Calculated properties

| Crystal | Symmetry | Case | Functional | Remark | Result |
|---|---|---|---|---|---|
| cubic SnTiO3 | Pm-3m | - | PBEsol | doubtful | electron band mass 0.63 m₀ |
| hexagonal-diamond Ge | - | - | r2SCAN | doubtful: the gap is so narrow that the bands may be crossed or inverted | calculated direct band gap 0.101 eV |
| trigonal W4SSe7 | P3m1 | +2.4% uniaxial strain along [1-100] | PET-MAD-S 1.6+D3(BJ) (machine-learned potential) | - | V/N 20.8 A^3/atom |
| orthorhombic RuAs | Pnma | -1% uniaxial strain along [001] | PBEsol | - | D(E) averaged from about 0.2 eV below to about 0.2 eV above EF 0.677 states/eV per atom; E_strained − E_unstrained 0.595 meV per atom; uniaxial stress (tension positive) -1.324 GPa |